DFT results

formula & space group & case & theory & remark & volume [A^3/atom] \\
\hline
Fe7Ga & I4/mmm & biaxial ε∥ = -1.5%, (110) plane & PBEsol & - & 11.1 \\
Zr2MoRh & Fm-3m & - & HSE06 & - & 17.7 \\
Hf2Zr4Ga3N3 & P1 & - & r2SCAN & - & 15.9 \\
MgCd4Te5 & R3m & - & PBEsol & - & 34.0 \\
Mg3Mn3Se4Te2 & P3m1 & +3% biaxial strain in the (0001) plane & CHGNet 0.3.0+D3(BJ) (machine-learned potential) & not the ground state & 27.3 \\
Zn3CdSSeTe2 & Cm & - & LDA & - & 25.0 \\
ZnBiP & I212121 & - & HSE06 & - & 23.8 \\
InBN2 & P-4m2 & +1.5% uniaxial strain along [001] & PBEsol & - & 9.9 \\
AgCuSb & F-43m & - & PET-OMAD-S (machine-learned potential) & - & 19.8 \\
BaHfBi2 & R-3m & - & r2SCAN+SOC & - & 34.0 \\
TiSnS3Te & P3m1 & - & rVV10 & - & 23.9 \\
K3O4Br & I4/mmm & - & HSEsol & - & 21.8 \\